r²SCAN+rVV10 with HSE06 band edges gives interstitial H (H_i) in cubic AlGa3Sb4 in P-43m, cubic (defect formation energy minimized over growth conditions) a formation energy (EF = Eg/2) of 1.90 eV.